r2SCAN run on Al [Fm-3m], Sb migration by the vacancy mechanism, on Al's site, paired with a vacancy of Al finished: magnetic moment of Sb (at the transition state) = 0 μB, relaxation volume (at the transition state) = 11.1 Å³, shortest Sb-Al distance (at the transition state) = 2.83 Å